Computed values

wurtzite GaN in P63mc, interstitial Al, charge +1, no free-carrier scattering, 1e20 defects/cm³, averaged over directions | HSE06 (partly with r²SCAN force constants) + T-matrix and Boltzmann transport (remark: the same calculation in r2SCAN missed its lab check on dopants that give free carriers; the defect's scattering is probably a little low; rough, as an atom is too loosely held to be harmonic) | lattice thermal conductivity at 300 K with defect scattering from force-constant changes only (defect mass neglected): 86.5 W/mK